Calculations on Zr2HgAl in I4/mmm with PBEsol yield a cell volume per atom of 19.6 Å3/atom.

Calculations on ZrTeS2 in Pm (under biaxial strain of +3% in the (001) plane, other dimensions fixed) with HSE06+D3(BJ) yield a calculated direct gap Eg,dir of 1.154 eV.

Calculations on BaAgPO4 in P-42c with r2SCAN yield a strong-absorption onset (α = 10 μm⁻¹) of 5.822 eV, a R(589 nm) of 6.502 %, a n at 589 nm of 1.685, an extinction coefficient at 589 nm of 0.000, a n at 193 nm of 2.058 and an extinction coefficient at 193 nm of 0.352.

Calculations on Ga2As2Se3Te3 in P2/m (fixed Ga2Sb2Se3Te3 cell) with HSE06+D3(BJ) yield a calculated bandgap energy of 0.00 eV.

Calculations on Ta3NbMo2 in I4/mmm with SG4 yield a cell volume per atom of 16.8 Å3/atom.

Calculations on Ta8Co in I4/mmm (-2% equibiaxial strain in (001)) with HSE06 yield a near-Fermi-level density of states (DOS, window half-width ≈ 0.2 eV) of 0.628 states/eV per atom, a strain energy Es of 13.35 meV/atom and a direction-averaged in-plane stress σip (positive for tension) of -6.809 GPa.

Calculations on CsNa2NbSe4 in I-42m with DD-PBE0 yield a calculated bandgap energy of 3.03 eV.

With PBEsol, we obtain for Ba4SbTe2I in I4/mmm a C13 of 7.51 GPa, a C33 of 63.22 GPa, a C44 of 9.48 GPa, a ν_VRH of 0.263, a longitudinal sound velocity vl (polycrystalline) of 3.115 km s⁻¹ and a transverse elastic wave velocity in the polycrystal of 1.766 km s⁻¹.

Calculations on Ti2V2SiGe in I4mm with PET-OMat-S (machine-learned potential) yield a VRH shear modulus G of 61.13 GPa, an E_Hill of 161.7 GPa, a C11 of 184.5 GPa, a C12 of 157.7 GPa, a C13 of 98.64 GPa and a C33 of 296.1 GPa.

With AM05, we obtain for MnRhCoGe in F-43m (-2% uniaxial strain along [111]) a near-Fermi-level density of states (DOS, window half-width ≈ 0.2 eV) of 0.315 states/eV per atom, a ⟨vF⟩ of 5.302 10⁵ m/s, a spin polarization around the Fermi energy of 66.58 % and a largest local spin magnetic moment μ_spin of 3.237 Bohr magnetons.

With WC, we obtain for TiTa2Ge2 in P4/mbm (+2.25% shear strain between [001] and [100]) a near-Fermi-level density of states (DOS, window half-width ≈ 0.2 eV) of 0.344 states/eV per atom.

Calculations on IrNiZn6 in Pmm2 with r2SCAN yield a near-Fermi-level density of states (DOS, window half-width ≈ 0.2 eV) of 0.320 states/eV per atom, a VRH shear modulus G of 50.55 GPa, an E_Hill of 135.8 GPa, a ν_VRH of 0.343, a longitudinal sound velocity vl (polycrystalline) of 4.566 km s⁻¹ and a transverse elastic wave velocity in the polycrystal of 2.234 km s⁻¹.